Calculated properties

We ran vdW-DF-C09 on the BiCaLi(100) surface in Pnma, No. 62 (11.5 Å thick layer) and found that its IP is 3.08 eV.
When the ordered PbS$_{0.25}$Te$_{0.75}$(100) surface in C2/m, No. 12 (14.5 Å thick layer) is calculated with GGA-PBEsol, the IP is 5.20 eV.
When the Al$_{2}$GaPSb$_{2}$(100) surface in Imm2, No. 44 (8.4 Å thick layer) is calculated with vdW-DF2, the IP is 5.14 eV.
We ran rVV10 on a sheet of ScSiSe3 in R-3 (4 layers) and found that its IP is 6.26 eV.
We ran vdW-DF2 on the FeNaO$_{6}$I(11$\bar{2}$0) surface in P312, No. 149 (10.0 Å thick layer) (remark: doubtful) and found that its IP is 7.05 eV.
When the (001) surface of RuSeTe in P213 (6.2 Å film) is calculated with MS0, the IP is 5.03 eV.
We ran HSE on the SnCe(10$\bar{1}$0) surface in P6$_{3}$/mmc, No. 194 (7.5 Å thick layer) and found that its IP is 4.09 eV.
When the hexagonal delafossite CuYO$_{2}$(11$\bar{2}$0) surface (3.5 Å thick layer) is calculated with r²SCAN, the IP is 4.83 eV.
When the TlGeI$_{3}$(010) surface in Pnma, No. 62 (4.3 Å thick layer) is calculated with sX-LDA, the IP is 6.41 eV.
We ran SCAN+rVV10 on the (100) surface of AlBP2 in Pmn21 (5.2 Å film) and found that its IP is 5.73 eV.
When the MoKPO$_{5}$Cl(100) surface in P4/nmm, No. 129 (6.4 Å thick layer) is calculated with r²SCAN+rVV10, the IP is 5.22 eV.
When the ordered Cd$_{0.8}$Zn$_{0.2}$Te(010) surface in Cm, No. 8 (6.8 Å thick layer) is calculated with rev-vdW-DF2, the IP is 5.32 eV.
When a sheet of AsP3 in Cm (1 layer) is calculated with rVV10 (remark: doubtful), the IP is 6.13 eV.
We ran r²SCAN on the (001) surface of InI2 in Pnna (11.0 Å film) and found that its IP is 6.30 eV.
When a sheet of CrSCl in Pmmn (1 layer) is calculated with vdW-DF, the IP is 6.49 eV.
We ran HSE06+D3(BJ) on a two-dimensional (2D) nanosheet of Sn$_{2}$ZrHf$_{2}$S$_{10}$ in Cm, No. 8 (1 monolayer) and found that its IP is 7.27 eV.
When the (11-20) surface of SiSn in P63mc (6.3 Å film, hydrogen-capped) is calculated with r²SCAN, the IP is 5.20 eV.
We ran r²SCAN on the B$_{5}$N$_{4}$P(100) surface in I$\bar{4}$, No. 82 (6.0 Å thick layer) and found that its IP is 5.39 eV.
When the CdNa$_{2}$SiSe$_{4}$(001) surface in I$\bar{4}$2m, No. 121 (9.9 Å thick layer) is calculated with vdW-DF3-opt2, the IP is 5.71 eV.
We ran HSE on the (11-20) surface of CdHgTe2 in P3m1 (4.6 Å film) and found that its IP is 5.80 eV.
We ran GGA-PBEsol on the PdRb$_{2}$H$_{4}$(100) surface in P4$_{2}$/mnm, No. 136 (14.5 Å thick layer) and found that its IP is 4.49 eV.
When the Lu$_{2}$S$_{2}$Te(010) surface in Immm, No. 71 (7.8 Å thick layer) is calculated with HISS, the IP is 6.17 eV.
When the aluminium monoxycarbide(110) surface in I$\bar{4}$2d, No. 122 (4.7 Å thick layer) is calculated with HSEsol, the IP is 5.32 eV.
We ran GGA-PBEsol on the PbCa$_{2}$Br$_{6}$(10$\bar{1}$0) surface in P$\bar{3}$1m, No. 162 (12.6 Å thick layer) and found that its IP is 6.41 eV.
We ran r²SCAN on the Na$_{2}$FrSbS$_{4}$(100) surface in I$\bar{4}$2m, No. 121 (11.0 Å thick layer) and found that its IP is 6.00 eV.
We ran HISS on the Cd$_{2}$MgS$_{2}$Se(100) surface in Imm2, No. 44 (4.1 Å thick layer) and found that its IP is 7.00 eV.
We ran GGA-PBEsol on the BiInSe$_{2}$(10$\bar{1}$0) surface in R$\bar{3}$m, No. 166 (6.1 Å thick layer) and found that its IP is 4.66 eV.
When the (110) surface of HfSnS3Se in Imm2 (5.2 Å film) is calculated with TASK, the IP is 6.15 eV.
When the TlYSSe(11$\bar{2}$0) surface in P6$_{3}$mc, No. 186 (6.0 Å thick layer) is calculated with r²SCAN, the IP is 4.51 eV.
We ran r²SCAN on a two-dimensional (2D) nanosheet of Sr$_{2}$TeBr$_{2}$ in R$\bar{3}$m, No. 166 (2-layer-thick film) and found that its IP is 6.12 eV.
We ran vdW-DF2 on a (11$\bar{2}$0) surface slab of CuKCl$_{2}$ (thickness: approx. 10 Å, indexing: ordered cell, substitution: Cs for outermost K) and found that its IP is 5.31 eV.
When the (110) surface of KTaN2 in I-42d (4.1 Å film) is calculated with GGA-PBEsol, the IP is 3.74 eV.